DFT results

We ran r²SCAN+rVV10 on the ligand transfer F* + GeCl4 → Cl* + GeFCl3, which hands Cl to a top Al atom (originally bonded to 2 O and 2 F) on amorphous Al2O3 with 7.2 F per nm² (1.11 nm² cell) (remark: one patch of a glass that a learned potential made; the surface is metastable, as it has a lower form) and found that its Cl-Al separation at the saddle point (bond formed in the reaction) is 2.18 Å, its Ge-F separation at the saddle point (bond formed in the reaction) is 1.84 Å, its germanium-chlorine distance in the transition-state geometry, for the bond that breaks is 2.78 Å, its fluorine-aluminum distance in the transition-state geometry, for the bond that breaks is 1.94 Å and its lower bound on the barrier's imaginary frequency along the reaction coordinate at the transition state is 76 cm-1.